Si3N4 on the polar planes of Al0.25Ga0.75N, N atom (bonded to 3 Si at 1.74 to 1.78 Å; 2.4 Å from the defect's centre; 5.7 Å into the amorphous Si3N4 from the interface at the metal face (0001) of Al0.25Ga0.75N) at interstitial H (charge -1; 4.9 Å into the amorphous Si3N4 from the interface at the metal face (0001) of Al0.25Ga0.75N) in a stack by r²SCAN ΔSCF on HSE06 geometries (remark: atoms' shifts narrowly missed their lab check; one small model of the interface; includes this model's interface dipole) => ΔBE(N 1s) vs. the interior average of defect-free Al0.25Ga0.75N -0.81 eV